{"compound": "low-density amorphous InGaZnO4 (5.24 g/cm³)", "system": "Zn atom (bonded to 4 O; to 5 O without the defect; 2.47 Å from the defect) at an O vacancy (charge 0; the missing O was bonded to 2 In and 2 Zn; nearest metals In at 2.1 Å, In at 2.1 Å, Zn at 2.5 Å, Zn at 2.6 Å and Ga at 3.7 Å)", "method": "r2SCAN", "remark": "such values missed their lab check; a learned potential made the glass; includes a lasting rearrangement of the glass", "quadrupole coupling C_Q of ⁶⁷Zn [MHz]": 21.4, "field-gradient asymmetry η": 0.34}
{"compound": "amorphous In-Zn mixed oxide with a molar In-to-Zn ratio of 1:3", "system": "Zn atom (bonded to 3 O; to 4 O without the defect; 3.52 Å from the defect) at an O vacancy holding one H (charge -1; as H on metal; the missing O was bonded to 1 In and 3 Zn; nearest metals Zn at 1.9 Å, Zn at 2.0 Å, Zn at 2.1 Å, In at 2.1 Å and Zn at 3.0 Å)", "method": "HSE06 on r²SCAN geometries", "remark": "such values missed their lab check; a learned potential made the glass; it may ionize in a larger cell; metals trap two of the electrons, and in HSE06 such forms are almost never as stable as charge +1", "quadrupole coupling C_Q of ⁶⁷Zn [MHz]": -21.5}